Simulation summary

[HSE06] AlGaSe4Y6 in C2/m, no. 12, +0.5% (001) biaxial strain: calculated energy gap = 0.00 eV
[HLE17] HgS3Se3Zn5 in P3m1, no. 156: calculated minimum direct energy gap = 1.710 eV